First-principles data

compound & symmetry & functional & formation energy [eV/atom] \\
\hline
InAgAu & F$\bar{4}$3m, No. 216 & r²SCAN & -0.11 \\
Au$_{6}$PdCd & I4/mmm, No. 139 & MS0 & -0.13 \\
AuBaSi$_{2}$P$_{3}$ & P2$_{1}$/m, No. 11 & GGA-PBEsol & -0.50 \\
Ga$_{2}$AgTi & P4/mmm, No. 123 & MACE-MPA-0 (machine-learned potential) & -0.28 \\